Crystal	System	Functional	Remark	Result
cyclic CH2CH2CH2CH2CH2 adsorbed on Si-terminated TaSi2(10-12)	-	detailed balance with unit sticking on optB88-vdW//rev-vdW-DF2	the same calculation in rev-vdW-DF2 missed its lab check on binding energies	log10 of the desorption rate constant in s⁻¹ at 200 °C 10.4; log10 of the desorption rate constant in s⁻¹ at 300 °C 11.2; log10 of the desorption rate constant in s⁻¹ at 400 °C 11.8
the bcc W(110) / 7 atomic planes of hcp Ti(0001) / bcc W(110) junction	listed from the bottom up, matched at 15:14:15 surface cells, strained by up to 1.3%, close-packed rows parallel	r2SCAN	an idealized interface	interlayer distance between the lower W and Ti 2.29 Å; shortest W-Ti nearest-neighbor distance between the lower W slab and the Ti 2.67 Å